According to TASK, an N vacancy near the interface of SiO2 on Si3N4 (2.4 Å into the amorphous Si3N4 from interface 2, at a site bonded to 3 Si) (remark: one site in one model; the same calculation in HSE06 missed its lab check) has a (+1/0) charge transition level above the VBM of amorphous Si₃N₄ of 1.97 eV and a (0/-1) charge transition level above the VBM of amorphous Si₃N₄ of 2.39 eV. According to ωB97X-D3(BJ), the gas-phase ligand-exchange TS for WF₆ + SiH(CH₃)₃ → WHF₅ + SiF(CH₃)₃ (on the S = 0 spin surface) has a W-F distance (breaking bond) of 2.05 angstrom, an order of the breaking tungsten-fluorine bond from Mayer analysis of 0.56, a Si-H distance (breaking bond) of 1.72 angstrom, an order of the breaking silicon-hydrogen bond from Mayer analysis of 0.35, a forming W–H bond length of 1.77 angstrom and a Mayer bond order (MBO) of the W–H bond being formed of 0.57. According to transition-state theory on rev-vdW-DF2//r2SCAN+rVV10, tetrakis(dimethylamido)hafnium adsorbed on a full inhibitor layer of 2,2,6,6-tetramethyl-3,5-heptanedione (enol) (bound by Hthd → C11H19O2* + ½ H2; 1.9 per nm²), less one molecule per cell, on clean (0001) surface of ruthenium (1.57 nm² supercell) (remark: not checked against measurements; with estimated vibrations) has a log10(k_des/s⁻¹) for molecular desorption at 150 °C of 11.6. At the PBEsol ΔSCF on r2SCAN geometries level, a Ti atom (bonded to 3 N at 2.06 to 2.13 Å, 1 C at 2.08 Å and 2 O at 2.14 to 2.23 Å; bonded to the added C; in the electrode's outer plane that the polarization points towards) at C on O's site (1.4 Å outside the electrode's outer plane that the polarization points towards) in a stack of TiN(111)/orthorhombic Hf₀.₅Zr₀.₅O₂/TiN(111) stack with 5.6 additional O atoms per nm² (remark: atoms' shifts narrowly missed their lab check; one small model of the interface; the oxide has a head-to-head domain wall) shows a Fermi-level-referenced Ti 2p3/2 binding energy (calibrated with one measured line) of 455.25 eV, a Ti 2p BE shift vs. the mean BE inside the defect-free electrode of -0.35 eV, an initial-state part of ΔEB(Ti 2p) w.r.t. the mean EB of interior electrode sites with the defect absent of -0.32 eV and a total minus initial-state Ti 2p core-level shift, both measured from the mean line inside the electrode in the defect-free model of -0.03 eV. According to rev-vdW-DF2, an ordered monolayer of the carboxylic acid C9H18O2 (R-COOH → RCOO* + ½ H2, R = octyl) on pristine (100) facet of Cu (surface density 5.26 molecules per nm², 2 in each cell) has a number of gauche dihedrals in the tail chains of 0 per cell, a mean molecule–substrate bond count of 2 per molecule and an avg. bond length, adsorbate O to substrate Cu of 1.96 angstrom. According to r2SCAN, interstitial N at the coincidence interface of Si-terminated CoSi2(111) with β-Si3N4(0001) (one solute atom per 0.49 nm², matched at 4:1 surface cells, rotated by 0°, Si3N4 strained by -1.2% and -1.2%) (remark: this method missed its lab check; an idealized interface, with no sites tried inside the Si3N4; may not be fully relaxed; the fracture surfaces are metastable) has a change in ideal work of separation per segregant atom, Rice-Wang thermodynamic model, segregant on the CoSi₂ fracture surface (negative if embrittling) of 0.79 eV and a solute effect on work of separation, ΔW_sep per unit area, solute on the CoSi₂ cleavage surface of 0.26 J/m^2. At the HSE06 on r2SCAN+rVV10 geometries level, a free-standing (0001)-cut membrane of corundum-structured Ga₂O₃ (R3̄c) comprising 4 cationic layers (Miller indices referred to a 5.0 × 5.0 × 13.4 Å cell, clean surface) (remark: this method missed its lab check; the k-mesh can miss a band edge) shows an ionisation energy from the bulk band edge (mean of both faces) of 7.79 eV. According to r2SCAN, a Zn atom (neighbours O at 1.92, 1.96, 1.97 and 2.08 Å; nearest metal In at 2.89 Å; 2.33 Å from the defect) at interstitial H (charge +1; as a hydroxyl; nearest metals Zn at 2.3 Å, Zn at 2.4 Å, Zn at 2.5 Å, Zn at 2.6 Å and In at 2.7 Å) in a-InGaZnO (In:Ga:Zn = 1:1:4) (remark: such values missed their lab check; a learned potential made the glass; the sign means little, as η is near 1) has a C_Q(⁶⁷Zn) of -18.3 MHz and a quadrupolar asymmetry parameter ηQ of 0.90.